5-monolayer-thick WS2 film stacked AbA/BcB/AbA/CaC/AcA from bottom to top, site order: bottom to top, uppercase = anion by LDA (remark: not checked against measurements; the LDA lacks long-range dispersion) => binding energy per interface between layers 12.24 meV Å⁻²